* Ni<sub>2</sub>GaAl in Fm-3m, cubic: DFT-PBEsol formation energy from the elements -0.55 eV/atom
* MnAlTe in F-43m: DFT (r2SCAN) (remark: not the ground state) formation energy from the elements 0.38 eV/atom